| Compound | Symmetry | Functional | Remark | Result |
|---|---|---|---|---|
| YSc2In3Se6 | C2/m | r²SCAN | - | orientationally averaged effective hole mass (harmonic average) 0.217 m0; highest phonon frequency at q = 0 for the cell used in the calculation 249.3 cm^-1; ScInSe2–YInSe2 mixing energy (R-3m endmembers as reference) 5.216 meV per atom |
| CaThI6 | C2/m | HSE06+D3(BJ) | - | orientationally averaged effective hole mass (harmonic average) 1.128 m0; G_Hill 9.74 GPa; E_VRH 24.61 GPa; VRH Poisson's ratio 0.263 |
| ordered Cs0.5K0.5H | R3m | r²SCAN | - | orientationally averaged effective hole mass (harmonic average) 0.940 m0 |
| CuLi4Br5 | R3m | vdW-DF-cx | - | orientationally averaged effective hole mass (harmonic average) 1.148 m0 |
| Ge5S2SeTe2 | C2/m | r²SCAN | doubtful: the gap is so narrow that the bands may be inverted | orientationally averaged effective hole mass (harmonic average) 0.029 m0 |
| Sr4Br3Cl5 | Pm | r2SCAN+D3(BJ) | doubtful | orientationally averaged effective hole mass (harmonic average) 1.703 m0 |
| Pb2HgZnS4 | P3m1 | GLLB-SC | - | orientationally averaged effective hole mass (harmonic average) 0.417 m0 |
| YLi3As2 | P-3m1 | r²SCAN | - | orientationally averaged effective hole mass (harmonic average) 0.286 m0 |
| TaRbAs2 | I-42d | PBEsol | - | orientationally averaged effective hole mass (harmonic average) 0.299 m0 |
| Y3BiO4Se2 | Amm2 | r²SCAN | - | orientationally averaged effective hole mass (harmonic average) 0.683 m0; highest phonon frequency at q = 0 for the cell used in the calculation 596.4 cm^-1; Bi2O2Se–Y2O2Se mixing energy (I4/mmm endmembers as reference) 3.433 meV per atom |
| SnRb2BrCl3I2 | Fmm2 | PBEsol | doubtful | orientationally averaged effective hole mass (harmonic average) 0.860 m0 |
| ordered LaCN2I0.5Br0.5 | Pm | LDA | doubtful | orientationally averaged effective hole mass (harmonic average) 0.736 m0 |
| Al2InPAs2 | I-4m2 | PBEsol | - | orientationally averaged effective hole mass (harmonic average) 0.202 m0; G_Hill 35.71 GPa; E_VRH 91.73 GPa; elastic stiffness coefficient c11 127.3 GPa; elastic stiffness coefficient c12 32.35 GPa |
| In2C3N6 | R32 | r²SCAN | - | orientationally averaged effective hole mass (harmonic average) 1.460 m0; highest phonon frequency at q = 0 for the cell used in the calculation 2108 cm^-1 |
| Mg2Ge2P3Bi | C2 | PBEsol | - | orientationally averaged effective hole mass (harmonic average) 0.198 m0; G_Hill 23.47 GPa; E_VRH 61.61 GPa; highest phonon frequency at q = 0 for the cell used in the calculation 366.6 cm^-1; VRH Poisson's ratio 0.312; polycrystalline longitudinal sound velocity 4.504 km/s |
| Tl2HgCl2 | I4/mmm | r²SCAN | - | orientationally averaged effective hole mass (harmonic average) 2.069 m0 |
| PbSnTl2Br6 | R3 | r²SCAN | - | orientationally averaged effective hole mass (harmonic average) 0.389 m0 |
| ordered BiSbSTe0.5Se1.5 | Cm | r2SCAN+D3(BJ) | doubtful: the gap is so narrow that the bands may be inverted | orientationally averaged effective hole mass (harmonic average) 0.275 m0 |
| SnIn2MgN4 | I-42m | r2SCAN+D3(BJ)-ATM | - | orientationally averaged effective hole mass (harmonic average) 0.239 m0 |
| K5AuO2Te | P4/mmm | PBEsol | - | orientationally averaged effective hole mass (harmonic average) 1.830 m0; G_Hill 11.82 GPa; E_VRH 30.59 GPa; elastic stiffness coefficient c11 45.24 GPa; elastic stiffness coefficient c12 8.59 GPa |
| BiSr4Rb3KAs3 | I4mm | r2SCAN+SOC | doubtful | orientationally averaged effective hole mass (harmonic average) 1.408 m0 |
| Bi2Sr3BaO | Immm | HSE12+SOC | - | orientationally averaged effective hole mass (harmonic average) 0.174 m0; G_Hill 24.81 GPa; E_VRH 61.44 GPa; highest phonon frequency at q = 0 for the cell used in the calculation 279.3 cm^-1; VRH Poisson's ratio 0.238; polycrystalline longitudinal sound velocity 3.482 km/s |
| ordered Zn0.5Hg0.5S | P3m1 | r²SCAN | - | orientationally averaged effective hole mass (harmonic average) 0.302 m0 |
| MgBe5S4Te2 | P3m1 | r²SCAN | - | orientationally averaged effective hole mass (harmonic average) 0.362 m0; G_Hill 42.55 GPa; E_VRH 106.7 GPa; elastic stiffness coefficient c11 131.3 GPa; elastic stiffness coefficient c12 43.45 GPa |
| Li3H3ICl2Br3 | Cm | rSCAN | doubtful | orientationally averaged effective hole mass (harmonic average) 0.986 m0 |
| BaSrNI | P-3m1 | LDA | doubtful | orientationally averaged effective hole mass (harmonic average) 3.644 m0 |
| NaLaTi2O6 (sodium lanthanum titanate) | R3 | MS1 | doubtful | orientationally averaged effective hole mass (harmonic average) 2.618 m0 |
| Zn7S3Te4 | Imm2 | r²SCAN | - | orientationally averaged effective hole mass (harmonic average) 0.289 m0 |
| AlIrMnTa | F-43m | LAK | - | orientationally averaged effective hole mass (harmonic average) 0.540 m0 |
| Pb2CdO2I2 | C2/m | LDA | - | orientationally averaged effective hole mass (harmonic average) 1.128 m0; G_Hill 17.48 GPa; E_VRH 44.96 GPa; highest phonon frequency at q = 0 for the cell used in the calculation 433.1 cm^-1; VRH Poisson's ratio 0.286; polycrystalline longitudinal sound velocity 2.703 km/s |
| Cd2Zn3S2Se3 | Imm2 | r²SCAN | - | orientationally averaged effective hole mass (harmonic average) 0.353 m0 |
| CdBaH2O2At2 | Cm | PBEsol | - | orientationally averaged effective hole mass (harmonic average) 1.069 m0; G_Hill 6.68 GPa; E_VRH 18.12 GPa; VRH Poisson's ratio 0.357; polycrystalline longitudinal sound velocity 2.239 km/s |